First-principles data

| compound | symmetry | system | theory | remark | result |
|---|---|---|---|---|---|
| BBr3 | P63/m | - | r²SCAN+rVV10 | - | electron density of states mass 3.1 m_e; effective density of conduction states at 300 K 1.4e+20 per cm³; distance to the next conduction band 0.07 eV; hole mass 2.8 m_e; hole density of states mass 11 m_e; effective density of valence states at 300 K 9e+20 per cm³ |
| cubic intermetallic SmAu2In | Fm-3m | gold-197 Mössbauer spectra | r2SCAN meta-GGA | - | quadrupole splitting (Au) 0.00 mm/s |
| YPdZn | P-62m | - | r2SCAN meta-GGA | - | nearest neighbours (Pd–Zn) 2.64 Å; nearest neighbours (Y–Pd) 2.93 Å |
| Sr2Sb2O2Se3 | C2/m | - | r2SCAN meta-GGA | - | nearest neighbours (Sb–O) 1.96 Å; nearest neighbours (Sr–O) 2.48 Å; nearest neighbours (Sb–Se) 2.83 Å |
| trigonal radium strontium selenide (RaSr2Se3) | P-3m1 | - | r²SCAN with spin–orbit coupling | - | r2SCAN gap with the coupling 2.38 eV |
| monoclinic lithium uranium iodide (LiUI4) | C2/m | - | r²SCAN+rVV10 | - | electron mass (along b) 0.51 m_e; electron mass (at 10° from a) 1.1 m_e; electron mass (at 10° from the normal to the ab plane) 8.7 m_e |
| orthorhombic calcium palladium phosphide (Ca2PdP3) | Fmmm | - | r2SCAN meta-GGA | - | reflectance (450 nm) 42 %; reflectance (550 nm) 38 %; reflectance (633 nm) 36 %; reflectance (650 nm) 37 % |
| CdHfSiO5 | C2/c | - | r2SCAN meta-GGA | - | field gradient Vzz (Cd) -18.1 ×10²¹ V/m²; field gradient's asymmetry (Cd) 0.92; field gradient Vzz (Hf) -22.7 ×10²¹ V/m²; field gradient's asymmetry (Hf) 0.25; quadrupole coupling size (Hf) 1853 MHz; highest NQR line (Hf) 395 MHz |
| hexagonal intermetallic La2Ni7 | P6_3/mmc | - | r2SCAN meta-GGA | - | absorption of a small sphere in water (400 to 700 nm) 14 μm²/μm³; absorption of a small sphere in water (700 to 1350 nm) 3.9 μm²/μm³ |
| monoclinic PtSe2Cl2 | C2/m | - | r²SCAN+rVV10 | - | mean Bader basin volume (Pt) 16.6 Å³; mean Bader basin volume (Se) 21.6 Å³; mean Bader basin volume (Cl) 26.9 Å³ |
| cubic lutetium nickel oxide (LuNi2O4) | Fd-3m | - | r²SCAN+U | - | computed band gap 0.00 eV |
| monoclinic intermetallic Y4Ni4Ga | C2/m | - | r2SCAN meta-GGA | - | mean Bader charge (Y) 1.49 e; mean Bader charge (Ni) -1.32 e; mean Bader charge (Ga) -0.67 e |
| Ti2Mo5 | R-3m | - | r2SCAN meta-GGA | - | interband ε2 (0.5 eV) 105; interband ε2 (0.75 eV) 68; interband ε2 (1 eV) 51; interband ε2 (1.25 eV) 51; interband ε2 (1.5 eV) 41; interband ε2 (2 eV) 30 |
| triclinic C12H10Eu2O16 | P-1 | - | r²SCAN+rVV10 shifted to the HSE06 gap | - | onset of direct absorption at 1 per μm 2.78 eV; computed onset above band gap 0.03 eV; onset of direct absorption at 10 per μm 2.95 eV; direct absorption at 589 nm 0.00 per μm; efficiency of an ideal solar cell 0.5 μm thick by direct absorption 7.1 % |
| tetragonal barium gold germanide (BaAu2Ge2) | I4/mmm | - | r2SCAN meta-GGA | - | interband ε2 (0.5 eV) 36; interband ε2 (0.75 eV) 19; interband ε2 (1 eV) 13; interband ε2 (1.25 eV) 7.9; interband ε2 (1.5 eV) 8.0; interband ε2 (2 eV) 14 |
| monoclinic hafnium cobalt silicide (Hf3CoSi3) | C2/m | - | r2SCAN meta-GGA | - | electrons per atom (filled shells, Hf 5d) 3.2; band centre from the Fermi level (filled shells, Hf 5d) -2.66 eV; electrons per atom (filled shells, Co 3d) 8.0; band centre from the Fermi level (filled shells, Co 3d) -2.29 eV; electrons per atom (filled shells, Si 3p) 3.0; band centre from the Fermi level (filled shells, Si 3p) -3.96 eV |
| orthorhombic TlRa2Cu2CmO7 | Pmm2 | - | HSE06 hybrid DFT | - | computed band gap 2.09 eV |
| monoclinic palladium platinum silicide (Pd3PtSi4) | Pm | - | r2SCAN meta-GGA | - | interband ε2 (0.5 eV) 33; interband ε2 (0.75 eV) 19; interband ε2 (1 eV) 15; interband ε2 (1.25 eV) 13; interband ε2 (1.5 eV) 13; interband ε2 (2 eV) 15 |
| rhombohedral lithium strontium ruthenium oxide (LiSr3RuO6) | R-3c | - | r²SCAN with spin–orbit coupling | - | magnetic anisotropy constant -0.30 MJ/m³; magnetic anisotropy energy -0.28 meV per magnetic atom |
| monoclinic calcium iron nitride (Ca9Fe2N8) | C2/m | - | r2SCAN meta-GGA | - | bulk over shear modulus 1.60; longitudinal sound speed 5.94 km/s; transverse sound speed 3.47 km/s; mean sound speed 3.84 km/s; Debye temperature 444 K; minimum lattice thermal conductivity 1.1 W/(m K) |
| L21 Pd2MnGe | - | - | r2SCAN meta-GGA | metallic, and in good metals electrons carry most of the heat | bulk over shear modulus 6.43; longitudinal sound speed 4.33 km/s; transverse sound speed 1.56 km/s; mean sound speed 1.77 km/s; Debye temperature 214 K; minimum lattice thermal conductivity 0.69 W/(m K) |
| LaCu2SiP | I4mm | - | r2SCAN meta-GGA | - | mean interband ε2 from 800 to 2500 nm 19 |
| monoclinic lithium lead neptunium selenide (Li2PbNpSe4) | P2/m | - | r²SCAN shifted to the HSE06 gap | - | refractive index at 589 nm (at 40° from a) 2.93; refractive index at 589 nm (along b) 3.08; refractive index at 589 nm (at 19° from c) 3.22 |
| orthorhombic intermetallic Mn2Zn6Ga | Fmmm | - | r2SCAN meta-GGA | - | largest spin moment within a sphere 3.57 μB |